1. TiNbIn in I4mm: r²SCAN+SOC V/N 19 Å^3/atom